Computed values

- anatase-type ZrO$_2$, (001) surface plane, 10.7 Å thick layer: SCAN (remark: doubtful: it includes the strain energy of another functional's geometry) surface energy 1.3 J m⁻²; vs experiment: ZrO2 (monoclinic, P21/c): mean surface energy = 1.9 J/m² (surface enthalpy, derived from calorimetric data)
- theta-Al$_2$O$_3$, (100) surface plane, 17.4 Å thick layer: DFT-LDA (remark: doubtful: it includes the strain energy of another functional's geometry) surface energy 1.0 J m⁻²; vs experiment: Al2O3 (phase not stated): mean surface energy = 0.905 J/m² (polycrystal)
- ordered In$_{0.5}$Ga$_{0.5}$As in P3m1, no. 156, (11$\bar{2}$0) surface plane, 6.2 Å thick layer: DFT (r2SCAN) surface energy 0.6 J m⁻²
- hexagonal GaN, (10$\bar{1}$0) surface plane, 8.3 Å thick layer: PET-OMAD-S (machine-learned potential) surface energy 1.7 J m⁻²
- BeTa2 in I4/mcm, (101) surface, 3.8 Å film: DFT (PBEsol) surface energy 3.0 J m⁻²
- TlVO$_3$ in Pbcm, no. 57, (010) surface plane, 11.0 Å thick layer: AM05 (remark: doubtful: it includes the strain energy of another functional's geometry) surface energy 0.2 J m⁻²
- LiAg$_2$Cd in Fm$\bar{3}$m, no. 225, (110) surface plane, 9.1 Å thick layer: DFT (PBEsol) surface energy 0.9 J m⁻²
- TaVRu$_2$ in P4/mmm, no. 123, (110) surface plane, 4.1 Å thick layer: PET-OMat-S (machine-learned potential) surface energy 2.6 J m⁻²
- TaW2 in Fmmm, (100) surface, 8.0 Å film: EAM (force field) surface energy 2.8 J m⁻²
- CoPt$_2$Ni in Pmmm, no. 47, (110) surface plane, 6.5 Å thick layer: PET-OMat-S (machine-learned potential) surface energy 1.7 J m⁻²
- NaNO$_2$ in Imm2, no. 44, (010) surface plane, 5.4 Å thick layer: BLYP (remark: doubtful: it includes the strain energy of another functional's geometry) surface energy 0.4 J m⁻²
- Al4P3As in Cm, (010) surface, 5.9 Å film: rSCAN (remark: doubtful: it includes the strain energy of another functional's geometry) surface energy 1.0 J m⁻²
- L10 NiFe, (110) surface plane, 5.2 Å thick layer: PET-OMat-S (machine-learned potential) surface energy 2.5 J m⁻²
- CsNiCl3-type CsCdBr$_3$, (10$\bar{1}$0) surface plane, 6.6 Å thick layer: revTPSS (remark: doubtful: it includes the strain energy of another functional's geometry) surface energy 0.1 J m⁻²
- CaPd2As2 in I4/mmm, (100) surface, 4.3 Å film: DFT (PBEsol) surface energy 0.8 J m⁻²
- orthorhombic SrF$_2$, (010) surface plane, 5.7 Å thick layer: DFT-LDA (remark: doubtful: it includes the strain energy of another functional's geometry) surface energy 1.0 J m⁻²; vs experiment: SrF2 (fluorite, Fm-3m): surface energy = 0.356 J/m² (controlled cleavage)